Computed values

[PBEsol] InGa2BSb4 in Pm, #6, +2% biaxial strain in the (001) plane: theoretical VBM–CBM gap = 0.0 eV
[r2SCAN] K3RbMg4Bi4 in I4mm, #107: theoretical VBM–CBM gap = 0.9 eV
[PBEsol] NaLuO2 in P6_3/mmc, #194, -2% uniaxial strain along [1-100]: theoretical VBM–CBM gap = 3.4 eV
[r2SCAN] akimotoite (MgSiO3) in R-3, #148: theoretical VBM–CBM gap = 7.1 eV; vs measured: MgSiO3 (enstatite, Pbca): band gap 8.8 eV (300 K, normal-incidence specular reflectance)
[r2SCAN] Mg2Zn5STe6 in R3m, #160: theoretical VBM–CBM gap = 1.0 eV
[HSE06+D3(BJ)] 2H-SnS2, -3% uniaxial strain along [1-100], other dimensions held: theoretical VBM–CBM gap = 2.1 eV; vs measured: unstrained SnS2 (CdI2 type, berndtite, P-3m1): band gap 2.2 eV
[HSE06] CuSn2GaO4 in C2/m, #12, +1% uniaxial strain along [001]: theoretical VBM–CBM gap = 2.0 eV
[r2SCAN] ZnGa2SiAs4 in I-42m: theoretical VBM–CBM gap = 1.3 eV